K4LiCuAsSb (space group Cm) | LDA (remark: doubtful: it includes the strain energy of another functional's geometry) | energy of mixing from K4Cu2AsSb and K4Li2AsSb in the Amm2 structure -6.753 meV/atom